Calculated properties

According to PET-OMat-S (machine-learned potential), v_B^× in Sc2BC2 (#139) (under -0.75% of biaxial strain in the (001) plane, 25-atom cell, from the pure elements) has a formation energy of 2.9 eV.

According to DFT (LDA), Sn_Se^× in TiSnS3Se (#156) (24-atom cell, from the pure elements) (remark: doubtful: it includes the strain energy of another functional's geometry) has a formation energy of 1.7 eV.

According to PBE+D3, v_As^× (site 3 of 3) in In6PAs5 (#21) (24-atom cell, from the pure elements) (remark: doubtful: it includes the strain energy of another functional's geometry) has a formation energy of 1.8 eV.

According to PET-OMat-S (machine-learned potential), v_Zn^× (site 1 of 6) in Zn3S2Se (#8) (36-atom cell, from the pure elements) has a formation energy of 3.5 eV.

At the DFT-PBEsol level, P_Al^× in Ga2AlP3 (#44) (30-atom cell, from the pure elements) shows a formation energy of 3.0 eV.

According to WC, Te_Se^× (site 1 of 2) in a sheet of Ga6Se3Te2S (36-atom cell, from the pure elements) (remark: doubtful: it includes the strain energy of another functional's geometry) has a formation energy of 0.6 eV.

At the DFT-PBEsol level, C_i^× in Pd3Cu (#139) (32-atom cell, Pd-rich) shows a formation energy of 0.8 eV.

According to SCAN, a neutral Al-on-Zn antisite in ZnAl2O4 spinel (Fd-3m) (28-atom cell, from the pure elements) (remark: doubtful: it includes the strain energy of another functional's geometry) has a formation energy of -0.1 eV.